Simulation summary

[WC] PbCd2SSe2 (P-3m1) (remark: doubtful: the gap is so narrow that the bands may be crossed or inverted): calculated lowest direct band-gap energy E_dir = 0.834 eV